Task: estimate the DFT (PBE) result for a neutral silver monovacancy (V_Ag) in ScAg2Al [Fm-3m] (calculated in a cell of 32 atoms).
Answer: near-Fermi-level density of states (DOS, window half-width ≈ 0.4 eV) 0.429 states/eV per atom

Q: What does PBE+D3(BJ) give for a lutetium atom occupying a tantalum lattice site (Lu_Ta) in TaNbSSe3 [P3m1] (1 out of 4)?
A: The near-Fermi-level density of states (DOS, window half-width ≈ 0.4 eV) is 0.563 states/eV per atom.

Task: estimate the DFT (PBEsol) result for a neutral oxygen monovacancy (v_O) (next to 1 Hf, 1 Ti and 1 V) in HfTi2VO8 [Cmmm] (calculated in a cell of 24 atoms) (remark: doubtful: the average over energy may be far from the value at the Fermi level itself, and can even change the other way).
Answer: near-Fermi-level density of states (DOS, window half-width ≈ 0.4 eV) 0.338 states/eV per atom

Task: estimate the DFT (r2SCAN) result for neutral antisite tungsten on the tantalum sublattice (W_Ta) in TaNbWC3 [I4mm] (calculated in a cell of 30 atoms).
Answer: near-Fermi-level density of states (DOS, window half-width ≈ 0.4 eV) 0.363 states/eV per atom

Task: estimate the DFT (PBE) result for HfTiSi4 [F222].
Answer: near-Fermi-level density of states (DOS, window half-width ≈ 0.4 eV) 0.336 states/eV per atom

Q: What does DFT (PBE) give for AlInB4N6 [Cm]?
A: The near-Fermi-level density of states (DOS, window half-width ≈ 0.4 eV) is 0.130 states/eV per atom.

Q: What does PW91+SOC give for face-centered tetragonal In?
A: The near-Fermi-level density of states (DOS, window half-width ≈ 0.4 eV) is 0.492 states/eV per atom.

Q: What does rVV10 give for a neutral platinum monovacancy (V_Pt) in ZrPtSi2 [Pmc21] (calculated in a cell of 32 atoms)?
A: The near-Fermi-level density of states (DOS, window half-width ≈ 0.4 eV) is 0.467 states/eV per atom.

Task: estimate the revTPSS result for a neutral silver monovacancy (V_Ag) (site 1 of 3) in dyscrasite (Ag3Sb) [Pmm2] (calculated in a cell of 32 atoms).
Answer: near-Fermi-level density of states (DOS, window half-width ≈ 0.4 eV) 0.317 states/eV per atom

Q: What does DFT (LDA) give for a sulfur atom occupying a nitrogen lattice site (S_N) (site 2 of 2) in Zr4CN3 [C2/m] (x_S = 16.7%) (remark: doubtful: the average over energy may be far from the value at the Fermi level itself, and can even change the other way)?
A: The near-Fermi-level density of states (DOS, window half-width ≈ 0.4 eV) is 0.290 states/eV per atom.

Q: What does DFT (PBE) give for In substituting for Cu in CuAl [P-6m2] (1 in 18)?
A: The near-Fermi-level density of states (DOS, window half-width ≈ 0.4 eV) is 0.328 states/eV per atom.

Task: estimate the DFT (r2SCAN) result for an arsenic atom occupying a silicon lattice site (As_Si) in CoNiSi4 [P4/mmm] (25% As doping, -1% biaxial strain in the (001) plane).
Answer: near-Fermi-level density of states (DOS, window half-width ≈ 0.4 eV) 0.275 states/eV per atom

Q: What does DFT (PBEsol) give for Zr2Ir [I4/mcm]?
A: The near-Fermi-level density of states (DOS, window half-width ≈ 0.4 eV) is 1.133 states/eV per atom.

Q: What does AM05 give for a manganese atom occupying a titanium lattice site (Mn_Ti) in TiPd2Zn [P4/mmm] (x_Mn = 12.5%)?
A: The near-Fermi-level density of states (DOS, window half-width ≈ 0.4 eV) is 0.782 states/eV per atom, the spin polarization near the Fermi level is -3.83 %, the total magnetic moment per cell is 4.066 Bohr magnetons and the largest local spin magnetic moment μ_spin is 3.784 Bohr magnetons.

Task: estimate the r2SCAN+D3(BJ)-ATM result for a neutral nitrogen monovacancy (V_N) in Nb2CN [Imm2] (calculated in a cell of 32 atoms).
Answer: near-Fermi-level density of states (DOS, window half-width ≈ 0.4 eV) 0.465 states/eV per atom

Q: What does DFT (r2SCAN) give for TiNbSi4 [F222]?
A: The near-Fermi-level density of states (DOS, window half-width ≈ 0.4 eV) is 0.264 states/eV per atom.

Task: estimate the RPBE result for Zn2CdSb2P4 [P-42m].
Answer: near-Fermi-level density of states (DOS, window half-width ≈ 0.4 eV) 0.206 states/eV per atom

Q: What does MS2 give for a neutral Nb-on-Ti antisite in TiTaNbC3 [P3m1] (24-atom cell)?
A: The near-Fermi-level density of states (DOS, window half-width ≈ 0.4 eV) is 0.330 states/eV per atom.

Q: What does DFT (r2SCAN) give for a neutral Zr vacancy in Hf2Zr2C3N [R-3m] (32-atom cell)?
A: The near-Fermi-level density of states (DOS, window half-width ≈ 0.4 eV) is 0.240 states/eV per atom.

Task: estimate the PBE+D3(BJ) result for NbW2MoS8 [P3m1] (remark: doubtful).
Answer: near-Fermi-level density of states (DOS, window half-width ≈ 0.4 eV) 0.189 states/eV per atom

Q: What does DFT (r2SCAN) give for LaBi2GaBr3 [P4/mmm]?
A: The near-Fermi-level density of states (DOS, window half-width ≈ 0.4 eV) is 0.409 states/eV per atom.

Task: estimate the DFT (PBE) result for a neutral nitrogen monovacancy (V_N) in Na5C3N6 [Im-3m] (calculated in a cell of 28 atoms) (remark: doubtful: the average over energy may be far from the value at the Fermi level itself, and can even change the other way).
Answer: near-Fermi-level density of states (DOS, window half-width ≈ 0.4 eV) 0.213 states/eV per atom

Task: estimate the WC result for a tin atom occupying a germanium lattice site (Sn_Ge) in Zr5Ge3 [P63/mcm] (x_Sn = 16.7%).
Answer: near-Fermi-level density of states (DOS, window half-width ≈ 0.4 eV) 0.530 states/eV per atom

Task: estimate the DFT (PBEsol) result for Hf substituting for Y in YCuAsP [P4/nmm] (1 in 8).
Answer: near-Fermi-level density of states (DOS, window half-width ≈ 0.4 eV) 0.179 states/eV per atom

Task: estimate the DFT (r2SCAN) result for FeCo4Ni3 [P3m1].
Answer: near-Fermi-level density of states (DOS, window half-width ≈ 0.4 eV) 0.874 states/eV per atom, spin polarization near the Fermi level -69.65 % and largest local spin magnetic moment μ_spin 2.674 Bohr magnetons

Task: estimate the DFT (PBEsol) result for a neutral silicon monovacancy (v_Si) in A15 V3Si (calculated in a cell of 32 atoms).
Answer: near-Fermi-level density of states (DOS, window half-width ≈ 0.4 eV) 1.250 states/eV per atom

Q: What does DFT (r2SCAN) give for an antimony atom occupying a phosphorus lattice site (Sb_P) in LiFeP [P4/nmm] (x_Sb = 25%)?
A: The near-Fermi-level density of states (DOS, window half-width ≈ 0.4 eV) is 0.492 states/eV per atom.

Task: estimate the PBE+D3 result for a neutral Se vacancy (site 3 of 3) in a sheet of Ge2SSe3 (36-atom cell).
Answer: near-Fermi-level density of states (DOS, window half-width ≈ 0.4 eV) 0.212 states/eV per atom

Q: What does DFT (PBEsol) give for a selenium atom occupying a bismuth lattice site (Se_Bi) in Tl2SbBi [P4/mmm] (1 out of 8)?
A: The near-Fermi-level density of states (DOS, window half-width ≈ 0.4 eV) is 0.523 states/eV per atom.

Task: estimate the DFT (PBEsol) result for a magnesium atom occupying a silver lattice site (Mg_Ag) in Pt2ZnAg [P4/mmm] (1 out of 8).
Answer: near-Fermi-level density of states (DOS, window half-width ≈ 0.4 eV) 0.408 states/eV per atom

Task: estimate the AM05 result for a zinc atom occupying an aluminum lattice site (Zn_Al) in B2 CoAl (x_Zn = 12.5%).
Answer: near-Fermi-level density of states (DOS, window half-width ≈ 0.4 eV) 0.469 states/eV per atom

Q: What does DFT (PBE) give for Sb substituting for Ge (next to 1 Si and 3 Sn) in Sn2SiGe3 [P3m1] (1 in 12)?
A: The near-Fermi-level density of states (DOS, window half-width ≈ 0.4 eV) is 0.157 states/eV per atom.